Simulation summary

scandium fluoride (ScF₃) (P-62c, hexagonal); DD-r²SCANH; excess of the least direct gap over the band gap by DD-r2SCANH 0.07 eV
CsCuTe₄ (P2₁2₁2₁, orthorhombic); DD-r²SCANH with spin-orbit coupling; excess of the least direct gap over the band gap by DD-r2SCANH 0.07 eV
Si3B3P3H16 (I212121); DD-r²SCANH; excess of the least direct gap over the band gap by DD-r2SCANH 0.03 eV
BaO (R-3); DD-r²SCANH with spin-orbit coupling; excess of the least direct gap over the band gap by DD-r2SCANH 0.47 eV
bismuth(III) oxide (Bi₂O₃) (Cmcm, orthorhombic); DD-r²SCANH with spin-orbit coupling; excess of the least direct gap over the band gap by DD-r2SCANH 0.29 eV
thallium gallium diselenide (TlGaSe₂) (Cc, monoclinic); DD-r²SCANH with spin-orbit coupling; excess of the least direct gap over the band gap by DD-r2SCANH 0.08 eV
Ga₃VO₇ (C2, monoclinic); DD-r²SCANH with spin-orbit coupling; excess of the least direct gap over the band gap by DD-r2SCANH 0.20 eV
zircon (ZrSiO₄); DD-r²SCANH with spin-orbit coupling; excess of the least direct gap over the band gap by DD-r2SCANH 0.29 eV
ordered BaHf₀.₅Ti₀.₅S₃ (P2₁/c, monoclinic); DD-r²SCANH with spin-orbit coupling; excess of the least direct gap over the band gap by DD-r2SCANH 0.00 eV
Ca₂SnS₄ (Cmmm, orthorhombic); DD-r²SCANH with spin-orbit coupling; excess of the least direct gap over the band gap by DD-r2SCANH 0.00 eV
KTlBr₄ (Pnma, orthorhombic); DD-r²SCANH with spin-orbit coupling; excess of the least direct gap over the band gap by DD-r2SCANH 0.00 eV
aluminium fluoride (AlF₃) (Cmcm, orthorhombic); DD-r²SCANH; excess of the least direct gap over the band gap by DD-r2SCANH 0.00 eV
silver orthovanadate (Ag₃VO₄) (R3c, rhombohedral); DD-r²SCANH with spin-orbit coupling; excess of the least direct gap over the band gap by DD-r2SCANH 0.15 eV
KGa₂Te₆Cl₉ (P1, triclinic); DD-r²SCANH with spin-orbit coupling; excess of the least direct gap over the band gap by DD-r2SCANH 0.06 eV
orthorhombic antiperovskite Ba₃SiO; DD-r²SCANH with spin-orbit coupling; excess of the least direct gap over the band gap by DD-r2SCANH 0.02 eV
Rb₂PdSe₂ (Immm, orthorhombic); DD-r²SCANH with spin-orbit coupling; excess of the least direct gap over the band gap by DD-r2SCANH 0.59 eV
vanadyl arsenate (VAsO₅) (P1, triclinic); DD-r²SCANH with spin-orbit coupling; excess of the least direct gap over the band gap by DD-r2SCANH 0.14 eV
zinc aluminum selenide (ZnAl₂Se₄) (P-42c, tetragonal); DD-r²SCANH with spin-orbit coupling; excess of the least direct gap over the band gap by DD-r2SCANH 0.31 eV
zinc thioaluminate (ZnAl₂S₄) (P1, triclinic); DD-r²SCANH with spin-orbit coupling; excess of the least direct gap over the band gap by DD-r2SCANH 0.00 eV
Bi5O7I (Ibca); DD-r²SCANH with spin-orbit coupling; excess of the least direct gap over the band gap by DD-r2SCANH 0.11 eV
CaPbO3 (R3c); DD-r²SCANH with spin-orbit coupling; excess of the least direct gap over the band gap by DD-r2SCANH 0.00 eV
SrScAlTiO₆ (P2₁, monoclinic); DD-r²SCANH with spin-orbit coupling; excess of the least direct gap over the band gap by DD-r2SCANH 0.00 eV
BiGaO3 (Pnma); DD-r²SCANH with spin-orbit coupling; excess of the least direct gap over the band gap by DD-r2SCANH 0.29 eV
SrZr(BO₃)₂ (P-31c, trigonal); DD-r²SCANH with spin-orbit coupling; excess of the least direct gap over the band gap by DD-r2SCANH 0.00 eV
CdBr₂Cl₃ (P-1, triclinic); DD-r²SCANH with spin-orbit coupling; excess of the least direct gap over the band gap by DD-r2SCANH 0.00 eV
Rh2O3(II)-type aluminum oxide; DD-r²SCANH; excess of the least direct gap over the band gap by DD-r2SCANH 0.00 eV
Cs₉TaAs₈I₆ (P4, tetragonal); DD-r²SCANH with spin-orbit coupling; excess of the least direct gap over the band gap by DD-r2SCANH 0.03 eV
YbBeCl4 (Pnna); DD-r²SCANH with spin-orbit coupling; excess of the least direct gap over the band gap by DD-r2SCANH 0.00 eV
strontium oxide (SrO) (P6₃/mmc, hexagonal); DD-r²SCANH with spin-orbit coupling; excess of the least direct gap over the band gap by DD-r2SCANH 0.00 eV
Na₁₁BiSn₄O₁₆ (P2, monoclinic); DD-r²SCANH with spin-orbit coupling; excess of the least direct gap over the band gap by DD-r2SCANH 0.11 eV
BaCuCdAlSe₄ (I-4, tetragonal); DD-r²SCANH with spin-orbit coupling; excess of the least direct gap over the band gap by DD-r2SCANH 0.58 eV
scheelite-type lutetium orthovanadate (I4₁/a, tetragonal); DD-r²SCANH with spin-orbit coupling; excess of the least direct gap over the band gap by DD-r2SCANH 0.00 eV